Computed values

According to r2SCAN meta-GGA, monoclinic VNi (P2_1/m) (-1.6% axial strain in the [010] direction) has a maximum distance from V to its first-shell neighbors of 2.787 Å and an average transverse strain of 0.443 %.
At the HSE06 hybrid DFT level, orthorhombic Cs2VI3F (Immm) (+2% axial strain in the [010] direction) shows a maximum distance from V to its first-shell neighbors of 2.142 Å and an average transverse strain of -0.382 %.